DFT results

| crystal | space group | system | theory | energy of formation [eV] |
|---|---|---|---|---|
| Mg3Y3PdAuCu | P3 | neutral Au interstitial, 27-atom cell, from the pure elements | GGA-PBEsol | 0.07 |